First-principles data

formula, space group, case, method, remark, result
θ-Al2O3, C2/m, "(001) plane strained biaxially by -3%, remaining dimensions unchanged", DFT-PBEsol, -, directional harmonic mean hole mass ⟨1/mh*⟩⁻¹ 4.118 m0; direction-averaged in-plane stress σip (positive for tension) -14.16 GPa
LaZrTaO6, P312, -, DFT-PBE, doubtful, directional harmonic mean hole mass ⟨1/mh*⟩⁻¹ 2.041 m0
Cs2PbO3, Cmcm, under biaxial strain of +3% in the (001) plane, DFT-PBEsol, doubtful, directional harmonic mean hole mass ⟨1/mh*⟩⁻¹ 2.389 m0; strain energy per atom 9.110 meV/atom
BaAg2SnS4, I222, strained +4.5% in shear between [100] and [010], revPBE, -, directional harmonic mean hole mass ⟨1/mh*⟩⁻¹ 0.502 m0; strain energy per atom 2.389 meV/atom; σ_shear 0.621 GPa
Sr2AlNbO6, P4/mmm, -, DFT-PBEsol, doubtful, directional harmonic mean hole mass ⟨1/mh*⟩⁻¹ 1.351 m0
GeSiO4, Fmmm, at 16 GPa, DFT-r2SCAN, -, directional harmonic mean hole mass ⟨1/mh*⟩⁻¹ 1.805 m0
B2NP, P3m1, -, DFT-r2SCAN, -, directional harmonic mean hole mass ⟨1/mh*⟩⁻¹ 0.311 m0
BiScO3, R3c, under biaxial strain of -1% in the (0001) plane, LDA+SOC, doubtful, directional harmonic mean hole mass ⟨1/mh*⟩⁻¹ 1.772 m0
β-Si3N4, P6_3/m, -, DFT-PBE, -, directional harmonic mean hole mass ⟨1/mh*⟩⁻¹ 1.049 m0
ordered In0.5AlGa0.5S3, R3, under biaxial strain of +1.2% in the (11-20) plane, revPBE, -, directional harmonic mean hole mass ⟨1/mh*⟩⁻¹ 0.636 m0
Mg5ZnO6, C2/m, under biaxial strain of -2.4% in the (001) plane, DFT-PBEsol, doubtful, directional harmonic mean hole mass ⟨1/mh*⟩⁻¹ 1.614 m0
ordered In0.25Ga0.75N, P3m1, -, DFT-r2SCAN, -, directional harmonic mean hole mass ⟨1/mh*⟩⁻¹ 0.473 m0